Simulation summary

Calculations on the oxidative attack of H2O2 together with HCl on the Si–Si bond of the silicon model cluster Si(SiH3)2F-SiH3 in water (one-step oxidation mechanism, with 3 additional explicit waters, etchant as a preformed complex at 1 M) with ωB97M-V/SMD//B3LYP-D4 (remark: this method missed its lab check) yield a ΔG of the reactant complex vs. separated reactants (25 °C) of 12.8 kJ mol⁻¹, a Gibbs energy of the transition state relative to the separated reactants (2 Si-O bonds form, Si-Si breaks, O-O breaks and 2 H transfers, 25 °C) of 103.4 kJ mol⁻¹ and a Gibbs free energy of the product complex relative to the separated reactants at 25 °C of -508.1 kJ mol⁻¹. With PBE0-D3(BJ)/SMD//B3LYP-D4, we obtain for hydrolytic Si–O scission aided by NH3(aq) in the Si(CH3)2(OH)-OSiH3 cluster representing a low-k SiCOH dielectric (plus 3 explicit H2O, etchant conc. 1 M, proceeding associatively) (remark: this method missed its lab check) a ΔG of the reactant complex vs. separated reactants (25 °C) of 16.5 kJ mol⁻¹, a free energy of the adduct intermediate relative to the isolated reactants at 25 °C of 78.7 kJ mol⁻¹, a relative free energy of TS2 at 25 °C (Si-O cleavage, separated reactants taken as zero) of 80.7 kJ mol⁻¹ and a Gibbs free energy of the product complex relative to the separated reactants at 25 °C of 19.3 kJ mol⁻¹. Calculations on the edge-site Si(OH)F-Si bond of a Si10 cluster model of H-terminated Si(100), oxidized in water by a H2O2 + NH3 mixture (multi-step oxidation pathway, 3 extra explicit waters, 1 mol L⁻¹ pre-associated etchant) with LC-ωPBE-D3(BJ)/SMD//B3LYP-D4 (remark: this method missed its lab check) yield a ΔG of the reactant complex vs. separated reactants (25 °C) of 7.0 kJ mol⁻¹, a Gibbs free energy difference ΔG at 25 °C of transition state 1 (Si-O formation accompanied by H transfer) with respect to the sum of the isolated reactants of 39.0 kJ mol⁻¹, a free energy of the adduct intermediate relative to the isolated reactants at 25 °C of 3.7 kJ mol⁻¹, a free energy of the second transition state (Si–O bond forming, Si–Si and O–O bonds breaking, hydrogen transfer) with respect to the isolated reactants at 25 °C of 38.9 kJ mol⁻¹ and a Gibbs free energy of the product complex relative to the separated reactants at 25 °C of -508.2 kJ mol⁻¹. Calculations on the aqueous oxidation of the Si-Ge bond of Si(OH)2F-GeH3 (a cluster model of SiGe) by peracetic acid (3 further explicit waters, etchant at 1 mol/L, multistep oxidation) with ωB97M-V/C-PCM//B3LYP-D4 (remark: this method missed its lab check) yield a ΔG of the reactant complex vs. separated reactants (25 °C) of 14.6 kJ mol⁻¹, a Gibbs free energy difference ΔG at 25 °C of transition state 1 (Si-O formation accompanied by H transfer) with respect to the sum of the isolated reactants of 56.6 kJ mol⁻¹, a free energy of the adduct intermediate relative to the isolated reactants at 25 °C of 56.3 kJ mol⁻¹, a Gibbs free energy change from the free reactants to the second transition state (Ge–O bond forms as the Si–Ge and O–O bonds break and hydrogen is transferred) at 25 °C of 71.7 kJ mol⁻¹ and a Gibbs free energy of the product complex relative to the separated reactants at 25 °C of -455.8 kJ mol⁻¹. With ωB97M-V/SMD//B3LYP-D4, we obtain for the aqueous cleavage of the Zn-O bond of Zn(OH)(H2O)2-OSn(OH)3 (a cluster model of an oxide of In, Ga, Zn or Sn, such as IGZO or ITO) by HF with H3O⁺ (reactants plus 3 explicit H2O, preformed etchant complex conc. 1 M, incoming group attaches to the metal first) (remark: this method missed its lab check; includes the metal's uptake of water; the metal may hold too few waters; forms with a further bridge, which can be much lower, were left out) a ΔG of the reactant complex vs. separated reactants (25 °C) of -164.6 kJ mol⁻¹, a Gibbs energy of activation Δ‡G for TS1 measured from the isolated reactants (formation of the Zn-F bond, 25 °C) of -153.0 kJ mol⁻¹, a free energy of intermediate 1 (bond not yet cleaved, new ligand other than water bound to the metal) at 25 °C with respect to the separated reactants of -170.0 kJ mol⁻¹, a ΔG‡(TS2, H transfer) measured from the separated reactants at 25 °C of -124.7 kJ mol⁻¹, a G_rel of intermediate 2 after coordination of a new non-water ligand to the metal and before bond cleavage (25 °C, reference: separated reactants) of -143.3 kJ mol⁻¹ and a ΔG(separated reactants → Zn-O cleavage TS3) at 25 °C of -135.9 kJ mol⁻¹. With ωB97M-V/SMD//B3LYP-D4, we obtain for the aqueous cleavage of the Mo-O bond of MoO2(OH)-OMoO2OH (a cluster model of MoO3) by F⁻ (no further explicit waters, etchant at 1 mol/L, a path on which the metal first binds the new group) (remark: this method missed its lab check; includes the metal's uptake of water; the metal may hold too few waters; with so few waters the separated reactants lie too high, so the etchant seems too reactive; forms with a further bridge, which can be much lower, were left out) a ΔG of the reactant complex vs. separated reactants (25 °C) of -86.4 kJ mol⁻¹, a Gibbs free energy difference ΔG at 25 °C of transition state 1 (Mo-F formation accompanied by H transfer) with respect to the sum of the isolated reactants of -72.9 kJ mol⁻¹, a ΔG of the intermediate vs. separated reactants (bond intact, new ligand other than H2O on the metal, 25 °C) of -101.7 kJ mol⁻¹ and a Gibbs free energy of the product complex relative to the separated reactants at 25 °C of -91.3 kJ mol⁻¹. With LC-ωPBE-D3(BJ)/SMD//B3LYP-D4, we obtain for the aqueous cleavage of the Si-Si bond of SiH(OSiH3)(SiH3)-SiH3 (a cluster model of silicon's native oxide) by water (helped by NH3) (plus 3 explicit H2O, etchant conc. 1 M, proceeding associatively) (remark: this method missed its lab check) a ΔG of the reactant complex vs. separated reactants (25 °C) of 32.7 kJ mol⁻¹, a Gibbs free energy difference ΔG at 25 °C of transition state 1 (Si-O formation accompanied by H transfer) with respect to the sum of the isolated reactants of 41.7 kJ mol⁻¹, a ΔG of the first intermediate (adduct) vs. separated reactants at 25 °C of 37.6 kJ mol⁻¹, a ΔG(TS2, Si–Si cleavage) vs. separated reactants at 25 °C of 64.2 kJ mol⁻¹, a Gibbs free energy of the second intermediate (bond cleaved, new group on the central atom) relative to the separated reactants at 25 °C of 54.3 kJ mol⁻¹ and a free energy of the H-transfer transition state TS3 relative to the isolated reactants at 25 °C of 54.8 kJ mol⁻¹. Calculations on Si-N bond scission by aqueous H3PO4 in Si(NH2)3-NH2 (a model cluster for Si3N4) (no further explicit waters, etchant at 1 mol/L, associative path) with PBE0-D3(BJ)/SMD//B3LYP-D4 (remark: this method missed its lab check) yield a ΔG of the reactant complex vs. separated reactants (25 °C) of -47.4 kJ mol⁻¹, a Gibbs free energy difference ΔG at 25 °C of transition state 1 (Si-O formation accompanied by H transfer) with respect to the sum of the isolated reactants of -19.2 kJ mol⁻¹, a free energy of the adduct intermediate relative to the isolated reactants at 25 °C of -102.2 kJ mol⁻¹, a relative free energy of TS2 at 25 °C (Si-N cleavage, separated reactants taken as zero) of -64.2 kJ mol⁻¹ and a Gibbs free energy of the product complex relative to the separated reactants at 25 °C of -118.2 kJ mol⁻¹. With ωB97M-V/C-PCM//B3LYP-D4, we obtain for the aqueous cleavage of the Si-N bond of SiF3-NHCH3 (a cluster model of SiCN) by HF with H3O⁺ (3 further explicit waters, etchant at 1 mol/L, its parts already together, associative path) (remark: this method missed its lab check) a ΔG of the reactant complex vs. separated reactants (25 °C) of 38.1 kJ mol⁻¹, a ΔG of the first intermediate (adduct) vs. separated reactants at 25 °C of -36.3 kJ mol⁻¹, a free energy of intermediate 2 (an adduct) with respect to the isolated reactants at 25 °C of -69.1 kJ mol⁻¹, a relative Gibbs energy of TS3 (Si-N scission and H transfer, 25 °C, separated reactants = 0) of 8.8 kJ mol⁻¹ and a Gibbs free energy of the product complex relative to the separated reactants at 25 °C of -110.6 kJ mol⁻¹. Calculations on H2F3⁻ attack on a Si(CH3)3-NHSiH3 cluster representing SiCN with Si–N bond rupture in aqueous medium (explicit solvation by 3 extra waters, 1 molar etchant, direct channel, not via an adduct) with PBE0-D3(BJ)/SMD//B3LYP-D4 (remark: this method missed its lab check) yield a ΔG of the reactant complex vs. separated reactants (25 °C) of 19.2 kJ mol⁻¹, a relative free energy of the TS (Si-F formation, Si-N cleavage and H transfer, separated reactants = 0, 25 °C) of 61.1 kJ mol⁻¹ and a Gibbs free energy of the product complex relative to the separated reactants at 25 °C of -2.0 kJ mol⁻¹. Calculations on the aqueous cleavage of the Ge-Si bond of Ge(SiH3)2(OH)-SiH3 (a cluster model of SiGe) by OH⁻ with N(CH3)4⁺ (3 further explicit waters, etchant at 1 mol/L, its parts already together, associative path) with PBE0-D3(BJ)/SMD//B3LYP-D4 (remark: this method missed its lab check) yield a ΔG of the reactant complex vs. separated reactants (25 °C) of 1.9 kJ mol⁻¹, a Gibbs free energy difference ΔG at 25 °C of transition state 1 (Ge-O formation accompanied by H transfer) with respect to the sum of the isolated reactants of 31.4 kJ mol⁻¹, a ΔG of the first intermediate (adduct) vs. separated reactants at 25 °C of 26.1 kJ mol⁻¹, a Gibbs free energy of the second intermediate (bond cleaved, new group on the central atom) relative to the separated reactants at 25 °C of 73.3 kJ mol⁻¹, a free energy of the H-transfer transition state TS3 relative to the isolated reactants at 25 °C of 82.1 kJ mol⁻¹ and a Gibbs free energy of the product complex relative to the separated reactants at 25 °C of 8.9 kJ mol⁻¹. Calculations on the aqueous oxidation of the Ge-Ge bond of GeH(OH)2-GeH3 (a cluster model of germanium) by H2SO5 (3 further explicit waters, etchant at 1 mol/L, its parts already together, multistep oxidation) with ωB97M-V/SMD//B3LYP-D4 (remark: this method missed its lab check) yield a ΔG of the reactant complex vs. separated reactants (25 °C) of 11.3 kJ mol⁻¹, a Gibbs energy of activation Δ‡G for TS1 measured from the isolated reactants (formation of the Ge-O bond, 25 °C) of 33.2 kJ mol⁻¹, a ΔG of the first intermediate (adduct) vs. separated reactants at 25 °C of 23.5 kJ mol⁻¹, a ΔG‡(TS2, H transfer) measured from the separated reactants at 25 °C of 28.9 kJ mol⁻¹, a free energy of intermediate 2 (an adduct) with respect to the isolated reactants at 25 °C of 22.1 kJ mol⁻¹ and a Gibbs free energy of the product complex relative to the separated reactants at 25 °C of -380.2 kJ mol⁻¹. With LC-ωPBE-D3(BJ)/SMD//B3LYP-D4, we obtain for the aqueous cleavage of the Sn-O bond of Sn(OH)3-OSn(OH)3 (a cluster model of SnO2) by acid hydrolysis with H3O⁺ (3 further explicit waters, etchant at 1 mol/L, hydrolysis) (remark: this method missed its lab check; includes the metal's uptake of water; the metal may hold too few waters; forms with a further bridge, which can be much lower, were left out) a ΔG of the reactant complex vs. separated reactants (25 °C) of -86.1 kJ mol⁻¹ and a free energy barrier to Sn–O bond breaking measured from the isolated reactants at 25 °C of -38.7 kJ mol⁻¹. Calculations on Si nitride Si-N bond cleavage by H2PO4⁻ (Si(NHSiH3)2(NH2)-NH2 cluster, aqueous phase) (plus 3 explicit H2O, etchant conc. 1 M, proceeding associatively) with PBE0-D3(BJ)/SMD//B3LYP-D4 (remark: this method missed its lab check) yield a ΔG of the reactant complex vs. separated reactants (25 °C) of 10.4 kJ mol⁻¹, a Gibbs energy of activation Δ‡G for TS1 measured from the isolated reactants (formation of the Si-O bond, 25 °C) of 31.2 kJ mol⁻¹, a ΔG of the first intermediate (adduct) vs. separated reactants at 25 °C of -27.4 kJ mol⁻¹, a free energy of intermediate 2 (an adduct) with respect to the isolated reactants at 25 °C of -22.7 kJ mol⁻¹, a ΔG‡(TS2, H transfer) measured from the separated reactants at 25 °C of -21.4 kJ mol⁻¹ and a Gibbs energy ΔG at 25 °C of the third intermediate (an adduct) referenced to infinitely separated reactants of -26.9 kJ mol⁻¹. Calculations on hydrolytic scission of the Si–C bond of Si(OH)F2–CH3, a molecular model of low-k organosilicate glass, promoted by ethylenediamine (EDA) in water (plus 3 explicit H2O, etchant conc. 1 M, proceeding associatively) with PBE0-D3(BJ)/SMD//B3LYP-D4 (remark: this method missed its lab check) yield a ΔG of the reactant complex vs. separated reactants (25 °C) of -7.2 kJ mol⁻¹, a free energy of activation from the separated reactants to the first transition state at 25 °C (Si–O bond formation with 2 hydrogen transfers) of 36.7 kJ mol⁻¹, a free energy of the adduct intermediate relative to the isolated reactants at 25 °C of -1.6 kJ mol⁻¹, a G_rel(TS2) at 25 °C (Si–C bond rupture and H transfer, separated reactants = 0) of 137.0 kJ mol⁻¹ and a Gibbs free energy of the product complex relative to the separated reactants at 25 °C of -87.1 kJ mol⁻¹. With ωB97M-V/SMD//B3LYP-D4, we obtain for H3PO4 attack on cluster-modeled low-k organosilicate (Si(CH3)(OH)2-OSiH3) in water with Si-O bond rupture (plus 2 explicit H2O, etchant conc. 1 M, proceeding associatively) (remark: this method missed its lab check) a ΔG of the reactant complex vs. separated reactants (25 °C) of 13.7 kJ mol⁻¹, a Gibbs energy of activation Δ‡G for TS1 measured from the isolated reactants (formation of the Si-O bond, 25 °C) of 64.1 kJ mol⁻¹, a free energy of the adduct intermediate relative to the isolated reactants at 25 °C of 54.6 kJ mol⁻¹, a G(TS2) − ΣG(isolated reactants) for Si–O bond breaking with 3 H transfers at 25 °C of 79.4 kJ mol⁻¹ and a Gibbs free energy of the product complex relative to the separated reactants at 25 °C of 20.3 kJ mol⁻¹.